With optB88-vdW, we obtain for Mg2Cd3S5 [R-3m] a calculated energy band gap of 0.72 eV. Calculations on Ti6ZnSn2 [P-62m, hexagonal] with hybrid DFT (HSE06) yield a volume of 17.9 Å³/atom.